Calculated properties

* substrate-free HfO<sub>2</sub> film 6 cation layers thick, cut parallel to the (001) plane of the antipolar Pbca crystal, indexed on a 10.0 × 5.2 × 5.0 Å cell, bare, doped with 1 Ti for Hf per 52 Å² cell, dopants in the outermost cation layer: r2SCAN on r2SCAN+rVV10 geometries (remark: the same calculation in r2SCAN+rVV10 missed its lab check) segregation energy relative to the slab center (negative = favorable) -1.047 eV per Ti
* ferroelectric LiTaO3 in R3c, interstitial Pt: G0W0 from r2SCAN + r2SCAN relaxation energies (remark: a lower state may be missing; spin-orbit coupling matters here, and is left out; less sure for a partly filled d or f shell; an unsure finite-size correction; the carriers may be the host's own; a charge may not be stable; the host's gap is unsure; the guest may have taken a host atom's site; not converged with the cell's size; not checked against measurements) E(5+/4+) - E<sub>VBM</sub> 0.48 eV
* 4H-silicon carbide in P6<sub>3</sub>mc, #186, scandium–fluorine complex (Sc<sub>Si</sub>–F<sub>i</sub>), 4H polytype, charge -2, Cs symmetry, local vibrational mode: the highest of 4, mostly of atoms other than the defect's F: r²SCAN fraction of the mode's kinetic energy on a C atom 2.24 Å from the defect's F atom (larger fraction of 2 such atoms) 0.59, kinetic energy fraction of the mode localized on the smaller contributor of the 2 C neighbors at 2.24 Å from the defect F 0.21, fraction of the mode's kinetic energy on a nearby Si atom (larger contribution of 2 such atoms) 0.08, squared amplitude of the normalized mass-weighted eigenvector on a nearby Si atom (smaller value of 2 such atoms) 0.03
* monoclinic zirconium oxide in P2<sub>1</sub>/c, #14, carbon–carbon complex (CO–CO), charge +1, at a 3-fold site of O, C1 symmetry: r²SCAN bond length r(C–C) in the defect center 1.294 Å, net μ<sub>spin</sub> 1 μB